Computed values

SnGe in P6_3mc was studied in LDA, where its relative energy E_rel (reference: P2/c structure) equals -66.18 meV per atom.
aluminum tantalate (AlTaO4) in Pc was studied in MACE-MPA-0 (machine-learned potential) (remark: doubtful: it relaxed to a cell whose proportions differ from the given one's by over 8%), where its relative energy E_rel (reference: P2/c structure) equals 22.70 meV per atom.